DFT results

Within DFT-r2SCAN, the (100) surface of Al2 Hf2 Ir3 Li1 Ru2 Si1 Zr1 [Imm2] is found to have a surface energy of 2.06 J/m2.

The (30-31) surface of Be3 Cu1 [P63/mmc] was studied in DFT-r2SCAN, where its surface energy equals 2.02 J/m2.

The (01-12) surface of Al2 Fe1 Ir2 Ta1 [P-3m1] was studied in DFT-r2SCAN, where its surface energy equals 2.06 J/m2.

The (110) surface of Al2 C1 Nb3 [P4132] was studied in DFT-r2SCAN, where its surface energy equals 2.38 J/m2.

The (100) surface of Pt1 Rh2 S4 [C2/m] was studied in r²SCAN+rVV10, where its surface energy equals 0.56 J/m2.

The (11-21) surface of Ge3Si [P3m1] was studied in DFT-r2SCAN (remark: may be polar), where its surface energy equals 1.28 J/m2.

Within DFT-r2SCAN, the (011) surface of B5 C1 N4 [Pmma] is found to have a surface energy of 2.72 J/m2.

Within DFT-r2SCAN, the (103) surface of La1 P1 Ru2 Zn1 [P4/nmm] is found to have a surface energy of 1.50 J/m2.

The (11-20) surface of Cd(OH)F [R3m] was studied in r²SCAN+rVV10, where its surface energy equals 0.77 J/m2.

The (061) surface of Pd1 Pr2 Sn6 [Cmmm] was studied in DFT-r2SCAN, where its surface energy equals 0.86 J/m2.

Within DFT-r2SCAN, the (100) surface of Ba17 Hf18 N36 [P4mm] is found to have a surface energy of 1.12 J/m2.

The (110) surface of N5 Ti1 W2 [Cmcm] was studied in DFT-r2SCAN, where its surface energy equals 0.96 J/m2.

Within r²SCAN+rVV10, the (110) surface of C4 Ce1 Pa3 [P4/mmm] is found to have a surface energy of 1.37 J/m2.

Within DFT-r2SCAN, the (001) surface of Ge16 Mg1 Na1 Rb13 [P21/c] (remark: perhaps lowered by a distortion) is found to have a surface energy of 0.26 J/m2.

Within DFT-PBEsol, the (112) surface of Al1 Re4 Ta3 [I4/mmm] is found to have a surface energy of 3.45 J/m2.

The (100) surface of C15 Mg6 Ta10 [Im-3m] was studied in DFT-r2SCAN, where its surface energy equals 1.38 J/m2.

Within DFT-r2SCAN, the (10-11) surface of Mg3 S5 Zr2 [P63/mmc] (remark: perhaps lowered by a distortion) is found to have a surface energy of 1.19 J/m2.

Within DFT-r2SCAN, the (001) surface of Ho1 O6 Os1 Sr2 [I4/m] (remark: may be polar) is found to have a surface energy of 1.32 J/m2.

The (0001) surface of Fe3 Mn3 Si2 Zr4 [P-6m2] was studied in DFT-r2SCAN, where its surface energy equals 2.33 J/m2.

Within r²SCAN+rVV10, the (010) surface of Li1 O3 Pa1 [Cmcm] is found to have a surface energy of 0.56 J/m2.

The (111) surface of CsCdIn2As3 [P42/mmc] was studied in DFT-r2SCAN (remark: perhaps lowered by a distortion), where its surface energy equals 0.34 J/m2.

The (001) surface of Bi1 Fe1 O3 [Pcca] was studied in r²SCAN+U, where its surface energy equals 0.73 J/m2.

The (110) surface of sulvanite-type Cu3TaTe4 was studied in r²SCAN+rVV10, where its surface energy equals 0.71 J/m2.

The (011) surface of In6 Ir1 Li9 Mg1 Pd7 [P2] was studied in r²SCAN+rVV10, where its surface energy equals 1.18 J/m2.

The (130) surface of ordered TiGe1.5Si0.5 [C2] was studied in DFT-r2SCAN, where its surface energy equals 1.42 J/m2.

Within r²SCAN+rVV10, the (001) surface of Nb2 S4 Se2 W1 [Cm] is found to have a surface energy of 0.20 J/m2.

The (010) surface of Ba2 F4 O3 W1 [Cc] was studied in r²SCAN+rVV10, where its surface energy equals 0.64 J/m2.

Within r²SCAN+rVV10, the (0001) surface of InTa2WSe6 [P-6] is found to have a surface energy of 0.20 J/m2.

Within DFT-r2SCAN, the (11-1) surface of γ-CaP2O6 (remark: may be polar) is found to have a surface energy of 0.84 J/m2.

The (01-12) surface of delafossite AgInO2 was studied in DFT-r2SCAN, where its surface energy equals 0.78 J/m2.

The (0001) surface of Gd1 O1 [P3m1] was studied in r²SCAN+rVV10, where its surface energy equals 0.57 J/m2.

The (001) surface of KB2C4N [P-1] was studied in r²SCAN+rVV10, where its surface energy equals 0.52 J/m2.